transition-state theory on r2SCAN+rVV10 predicts that an isolated S atom on a free-standing pristine graphene sheet (remark: not checked against measurements; bonds of the sheet break open; the atom probably desorbs more easily than it passes; rough, by a factor of ten or more; no tunnelling) has a log₁₀(k/s⁻¹) for through-sheet barrier crossing from the landing site at 25 °C of -150.0, a log10 of the pre-exponential factor in s⁻¹ for permeation through the sheet starting where the guest lands, 25 °C of 11.9, a log₁₀(k/s⁻¹) for through-sheet barrier crossing from the landing site at 400 °C of -59.6 and a log10 of the pre-exponential factor in s⁻¹ for permeation through the sheet starting where the guest lands, 400 °C of 12.1.